LAK on r2SCAN geometries predicts that a Zn atom (bonded to 4 O; 3.36 Å from the defect) at an O vacancy holding one H (charge +1; as H on metal; the missing O was bonded to 1 In and 3 Zn; nearest metals Zn at 1.9 Å, In at 1.9 Å, Zn at 2.0 Å, Zn at 3.1 Å and Zn at 3.2 Å) in amorphous InGaZnO$_{4}$ with a low mass density of 4.75 g cm⁻³ (remark: such values missed their lab check; a learned potential made the glass) has a ⁶⁷Zn quadrupolar coupling constant C_Q of -22.4 MHz.
RPBE//r2SCAN+rVV10 gives the reaction O-SiH(NMe2)2* + O3 → O-Si(NMe2)2(OOOH)* (oxidant's insertion; following O-H* + SiH(NMe2)3 → O-SiH(NMe2)2* + HNMe2; the grafted Si is bonded to one O of the surface) on hydroxylated α-cristobalite SiO$_{2}$(101) with 4.9 single silanols per nm² (1.63 nm² supercell) (remark: not checked against measurements; one determinant describes ozone poorly) an activation energy from the adsorbed state of 0.21 eV, an apparent barrier referenced to separated reactants of 0.16 eV and a reverse barrier of 2.72 eV.